Simulation summary

1. orthorhombic AlGaS2Se (Imm2): HSE06+D3 formation enthalpy -0.93 eV per atom